Simulation summary

formula  space group  system  functional  remark  result
Sc2HfIr2(11-20)  P-3m1, No. 164  6.7 Å thick  DFT-r2SCAN  -  surface energy 1.8 J/m2
Au2GeSb  R-3m  neutral Au vacancy, 28-atom cell  DFT-PBEsol  -  density of states within about 0.4 eV of the Fermi level 0.425 states/eV per atom
BaV2O6  C2/m  -  DFT-r2SCAN  -  calculated band gap 3.3 eV
Mn4FeRh7Si4  P-43m, No. 215  -  DFT-r2SCAN  doubtful: it includes the strain energy of another functional's geometry  energy of mixing from MnFe2Si and MnRh2Si in the Fm-3m structure -25.07 meV/atom
Ti4Ta4W3(110)  C2/m, No. 12  13.4 Å thick  DFT-PBEsol  -  density of states within about 0.2 eV of the Fermi level 1.244 states/eV per atom
Na2PdH6  Fm-3m, No. 225  -  PET-OMat-S (machine-learned potential)  without LO-TO splitting  highest zone-center phonon frequency 1947 cm-1
Ir3Pt  I4/mmm  neutral C interstitial, 32-atom cell  r2SCAN+SOC  -  density of states within about 0.4 eV of the Fermi level 1.029 states/eV per atom
La3Pt4Zn4  C2/m, No. 12  -  DFT-r2SCAN  -  density of states within about 0.4 eV of the Fermi level 0.495 states/eV per atom